r2SCAN+rVV10 with HSE06 band edges gives Fm-3m LaH2(110) on P63mc ZnO(11-20) (remark: this method failed a lab check: a barrier's change between two metals on one substrate) a Φ_Bn of -0.50 eV and a Φ_Bp of 3.02 eV.

r2SCAN with HSE06 band edges predicts that Cd2SeTe(110) covered by ScSi (remark: this method failed a lab check: a barrier's change between two contacts on one III–V crystal; this method failed a lab check: a barrier's change between two nitrides or other such compounds on Si or Ge) has a Φ_Bn of 0.09 eV and a Φ_Bp of 1.00 eV.

r2SCAN+rVV10 with HSE06 band edges predicts that a Pm-3m SrHg(110) contact on Fd-3m CoAl2O4(110) (remark: this method failed a lab check: a barrier's change between two metals on one substrate) has a Φ_Bn of 2.34 eV and a Φ_Bp of 2.75 eV.

r2SCAN with HSE06 band edges gives 3C-SiC(100) covered by VPd2 (remark: this method failed its lab check) a Φ_Bn of 0.53 eV and a Φ_Bp of 1.69 eV.